Computed values

At the HSE06 on r2SCAN geometries level, an O atom (neighbours Ga at 1.82 Å (which has 5 O), Zn at 1.94 Å (4 O), In at 2.09 Å (5 O); 2.69 Å from the defect) at an O vacancy holding one H (charge -1; as H on metal; the missing O was bonded to 2 In and 2 Zn; nearest metals Zn at 1.6 Å, Zn at 2.2 Å, In at 2.3 Å, In at 2.6 Å and Zn at 3.1 Å) in amorphous InGaZnO4 (remark: such values missed their lab check; a learned potential made the glass; it may ionize in a larger cell; metals trap two of the electrons, and in HSE06 such forms are almost never as stable as charge +1; includes a lasting rearrangement of the glass) shows a ¹⁷O quadrupolar coupling constant C_Q of 5.85 MHz and a quadrupole asymmetry parameter η of 0.37.